DFT results

Within r2SCAN meta-GGA, CoFe3N4 [Pmm2, orthorhombic] is found to have a ρ_calc of 6.291 g/cc and a mean nearest-neighbor separation of 1.812 angstrom.
Within DFT (PBEsol), KBi2 [Fd-3m, cubic] is found to have a ρ_calc of 7.295 g/cc, a mean nearest-neighbor separation of 3.517 angstrom, a unit cell dimension a of 9.407 angstrom and an average of the 16 shortest interatomic distances from the K site of 3.943 angstrom. Measurements on it find a = 9.501 Å (C15).
Within r2SCAN meta-GGA, Ti2Nb2RuAl7 [Imm2] is found to have a ρ_calc of 5.080 g/cc, a mean nearest-neighbor separation of 2.720 angstrom, a unit cell dimension a of 3.918 angstrom, a b-axis lattice constant of 3.975 angstrom, a unit cell dimension c of 23.99 angstrom and an average of the 12 shortest interatomic distances from the Ru site of 2.740 angstrom.
CaLaBiZrO6 [R3, rhombohedral] was studied in HSE06 hybrid DFT, where its ρ_calc equals 6.325 g/cc, its mean nearest-neighbor separation equals 2.172 angstrom, its unit cell dimension a equals 5.940 angstrom, its unit cell dimension c equals 14.83 angstrom and its average of the 6 shortest interatomic distances from the Ca site equals 2.352 angstrom.
Within r2SCAN meta-GGA, ordered HgW0.5Mo0.5N2 [P-6m2, hexagonal] is found to have a ρ_calc of 11.74 g/cc, a mean nearest-neighbor separation of 2.261 angstrom, a unit cell dimension a of 2.957 angstrom, a unit cell dimension c of 13.77 angstrom and an average of the 6 shortest interatomic distances from the Hg site of 2.841 angstrom.
RuGaO3 [R-3, rhombohedral] was studied in DFT (PBEsol), where its ρ_calc equals 7.135 g/cc, its mean nearest-neighbor separation equals 1.941 angstrom, its unit cell dimension a equals 4.969 angstrom, its unit cell dimension c equals 14.29 angstrom and its average of the 6 shortest interatomic distances from the Ga site equals 2.008 angstrom.
Within r2SCAN+rVV10, MoOF4 [C2/c] is found to have a ρ_calc of 3.734 g/cc, a mean nearest-neighbor separation of 1.791 angstrom, a unit cell dimension a of 18.19 angstrom, a b-axis lattice constant of 5.568 angstrom, a unit cell dimension c of 14.42 angstrom and an angle β between the conventional lattice vectors a and c of 113.7 °.
ZrNbC2 [P-3m1, trigonal] was studied in r2SCAN meta-GGA, where its ρ_calc equals 7.135 g/cc, its mean nearest-neighbor separation equals 2.285 angstrom, its unit cell dimension a equals 3.248 angstrom, its unit cell dimension c equals 15.90 angstrom and its average of the 6 shortest interatomic distances from the Nb site equals 2.264 angstrom.
Cu2MgGeTe4 [I-4, tetragonal] was studied in r2SCAN meta-GGA, where its ρ_calc equals 5.359 g/cc, its mean nearest-neighbor separation equals 2.605 angstrom, its unit cell dimension a equals 6.101 angstrom, its unit cell dimension c equals 12.23 angstrom and its average of the 4 shortest interatomic distances from the Mg site equals 2.767 angstrom.
Within r2SCAN meta-GGA, Mn2As2O7 [C2/m, monoclinic] (spin polarisation off) is found to have a ρ_calc of 4.441 g/cc and a mean nearest-neighbor separation of 1.779 angstrom.
Na4SO5 [I4, tetragonal] was studied in HSE06 hybrid DFT, where its ρ_calc equals 2.864 g/cc, its mean nearest-neighbor separation equals 1.866 angstrom, its unit cell dimension a equals 7.011 angstrom, its unit cell dimension c equals 4.814 angstrom and its average of the 5 shortest interatomic distances from the S site equals 1.614 angstrom.
Al2TaN3O [Immm] was studied in r2SCAN meta-GGA, where its ρ_calc equals 5.782 g/cc, its mean nearest-neighbor separation equals 1.845 angstrom, its unit cell dimension a equals 3.816 angstrom, its b-axis lattice constant equals 4.179 angstrom, its unit cell dimension c equals 10.55 angstrom and its mean distance between the Al site and its first-shell neighbors equals 1.752 angstrom.
TaMoRuRh5 [Pmm2, orthorhombic] was studied in r2SCAN meta-GGA, where its ρ_calc equals 12.97 g/cc, its mean nearest-neighbor separation equals 2.687 angstrom, its unit cell dimension a equals 3.834 angstrom, its b-axis lattice constant equals 3.881 angstrom, its unit cell dimension c equals 7.680 angstrom and its average of the 12 shortest interatomic distances from the Rh site equals 2.725 angstrom.
BaHfNb2O8 [P-3m1, trigonal] was studied in r2SCAN meta-GGA, where its ρ_calc equals 4.847 g/cc, its mean nearest-neighbor separation equals 1.934 angstrom, its unit cell dimension a equals 5.878 angstrom, its unit cell dimension c equals 7.208 angstrom and its average of the 4 shortest interatomic distances from the Nb site equals 1.847 angstrom.
Within r2SCAN meta-GGA, BaAgNiAl5 [Imm2] is found to have a ρ_calc of 4.685 g/cc, a mean nearest-neighbor separation of 2.563 angstrom, a unit cell dimension a of 4.151 angstrom, a b-axis lattice constant of 7.357 angstrom, a unit cell dimension c of 10.19 angstrom and an average of the 7 shortest interatomic distances from the Ag site of 2.622 angstrom.
AgTlBr2Cl2 [Cm, monoclinic] was studied in HSE06+D3, where its ρ_calc equals 5.329 g/cc, its mean nearest-neighbor separation equals 2.639 angstrom, its unit cell dimension a equals 13.70 angstrom, its b-axis lattice constant equals 4.055 angstrom, its unit cell dimension c equals 6.921 angstrom and its angle β between the conventional lattice vectors a and c equals 118.3 °.